DFT results

compound; space group; method; result
Na3NO4; Pbca; DFT-r2SCAN; "electrons per atom (filled shells, N 2p) 1.6; band centre from the valence band top (filled shells, N 2p) -7.23 eV; electrons per atom (filled shells, O 2p) 4.8; band centre from the valence band top (filled shells, O 2p) -2.23 eV"
PbPa₂O₆; #164; DFT-r2SCAN; "electrons per atom (filled shells, Pa 5f) 1.5; band centre from the valence band top (filled shells, Pa 5f) -2.34 eV; electrons per atom (filled shells, O 2p) 4.6; band centre from the valence band top (filled shells, O 2p) -2.70 eV"
KAgAlF6; C2; DFT-r2SCAN; "electrons per atom (filled shells, F 2p) 5.7; band centre from the valence band top (filled shells, F 2p) -3.11 eV"
La₃Mn₂N₅; #71; DFT-r2SCAN; "electrons per atom (filled shells, La 5d) 1.5; band centre from the Fermi level (filled shells, La 5d) -2.33 eV; electrons per atom (filled shells, La 4f) 0.2; band centre from the Fermi level (filled shells, La 4f) -1.48 eV; electrons per atom (filled shells, Mn 3d) 5.1; band centre from the Fermi level (filled shells, Mn 3d) -3.18 eV"
Sc2WRh9; P4/mmm; DFT-r2SCAN; "electrons per atom (filled shells, Sc 3d) 1.8; band centre from the Fermi level (filled shells, Sc 3d) -2.45 eV; electrons per atom (filled shells, W 5d) 4.7; band centre from the Fermi level (filled shells, W 5d) -3.58 eV; electrons per atom (filled shells, Rh 4d) 8.2; band centre from the Fermi level (filled shells, Rh 4d) -2.74 eV"
NiScIO₆; #163; DFT-r2SCAN; "electrons per atom (filled shells, Ni 3d) 8.2; band centre from the valence band top (filled shells, Ni 3d) -1.58 eV; electrons per atom (filled shells, Sc 3d) 1.1; band centre from the valence band top (filled shells, Sc 3d) -3.24 eV; electrons per atom (filled shells, I 5p) 1.4; band centre from the valence band top (filled shells, I 5p) -6.75 eV"
Mg2Pd3Zn2; Cmmm; DFT-r2SCAN; "electrons per atom (filled shells, Pd 4d) 9.6; band centre from the Fermi level (filled shells, Pd 4d) -3.31 eV; electrons per atom (filled shells, Zn 3d) 10; band centre from the Fermi level (filled shells, Zn 3d) -7.44 eV"
Nb₂Rh₅Ga; #55; DFT-r2SCAN; "electrons per atom (filled shells, Ga 4p) 2.3; band centre from the Fermi level (filled shells, Ga 4p) -4.02 eV"
KNa₂PbF₈; #10; DFT-r2SCAN; "electrons per atom (filled shells, F 2p) 5.6; band centre from the valence band top (filled shells, F 2p) -1.05 eV"
Sc₄Mo₂C₃S₃; #15; DFT-r2SCAN; "electrons per atom (filled shells, Sc 3d) 1.8; electrons per atom (filled shells, Mo 4d) 5.0; band centre from the Fermi level (filled shells, Mo 4d) -3.50 eV; electrons per atom (filled shells, C 2p) 3.3; band centre from the Fermi level (filled shells, C 2p) -3.61 eV; electrons per atom (filled shells, S 3p) 4.7"
CaCuIn₄; #63; DFT-r2SCAN; "electrons per atom (filled shells, Cu 3d) 9.7; band centre from the Fermi level (filled shells, Cu 3d) -3.60 eV; electrons per atom (filled shells, In 5s) 1.2; band centre from the Fermi level (filled shells, In 5s) -5.54 eV; electrons per atom (filled shells, In 5p) 2.3; band centre from the Fermi level (filled shells, In 5p) -3.23 eV"
SnNb₂O₆ (tin niobate); #160; DFT-r2SCAN; "electrons per atom (filled shells, Sn 5s) 1.7; band centre from the valence band top (filled shells, Sn 5s) -3.50 eV; electrons per atom (filled shells, Sn 5p) 1.0; band centre from the valence band top (filled shells, Sn 5p) -2.68 eV; electrons per atom (filled shells, Nb 4d) 2.5; band centre from the valence band top (filled shells, Nb 4d) -4.22 eV"